According to RPBE//rev-vdW-DF2, cyclo[C(CHCH2)CCCHCH] adsorbed on Ru(10-15) (remark: the same calculation in rev-vdW-DF2 missed its lab check) has a formation energy ΔE_f with respect to gaseous CH4 and H2 of 8.29 eV.